r2SCAN gives CaB2C (No. 166) a magnetization M of 0.00 μ_B/atom.
PBE predicts that barium monoferrite (No. 5) has a max. atomic moment of 3.17 Bohr magnetons, a spontaneous magnetization of 0.00 T and an energy of the lowest non-ferromagnetic order relative to the ferromagnetic state of -656 meV per magnetic atom. In experiments on BaFe2O4 (Cmc21), the ordered moment is 4.58 μB (for Fe).
r2SCAN+rVV10 gives IrSbP (P21212) a magnetization M of 0.00 μ_B/atom.
HSE06 gives alpha-trisodium hexahydroaluminate a computed VBM–CBM gap of 4.01 eV.
r2SCAN predicts that Pd6In2B (P-62m) has a density ρ of 10.70 g/cm³, a cohesive energy of the solid of 4.35 eV per atom and a total density of states (TDOS) at EF of 0.40 per eV per atom.
PBE gives Ni2Mn3F10 (C2/m) an E_f of -2.05 eV per atom.
r2SCAN+rVV10 predicts that Tl3GeTe3 (No. 2) (NSP calculation) has a K0 of 20 GPa.
RPBE gives Na5ScO2F4 (No. 164) (compare: mixture) a V0 (RPBE) of 13.17 Å^3/atom and an E_form (GGA-RPBE) of -2.640 eV per atom.
PBE gives RbCaAs (No. 129) a magnetization M of 0.00 μ_B/atom.
HSE06 gives LiCa2YO4 (No. 42) a computed VBM–CBM gap of 5.71 eV.
r2SCAN+D4 gives (Se3S3)(Cl2)3 (No. 1) a cell volume per atom of 33.3 Å^3/atom.
r2SCAN predicts that ThCoCu4 (No. 65) has a magnetization M of 0.00 μ_B/atom.
PBEsol gives TiV4C4 (No. 87) a density ρ of 5.59 g/cm³ and a total density of states (TDOS) at EF of 0.58 per eV per atom.
r2SCAN+rVV10 gives KNbO2 (No. 166) a cell volume per atom of 12.6 Å^3/atom.
r2SCAN predicts that Gd2Si2Te (No. 166) has a max. atomic moment of 7.08 Bohr magnetons, a spontaneous magnetization of 0.00 T, a magnitude of the spin polarization at the Fermi level of 0.0 % and an energy of the lowest non-ferromagnetic order relative to the ferromagnetic state of -24 meV per magnetic atom.
r2SCAN predicts that MgOsSi (P4/nmm) (no spin) has a cell volume per atom of 16.8 Å^3/atom.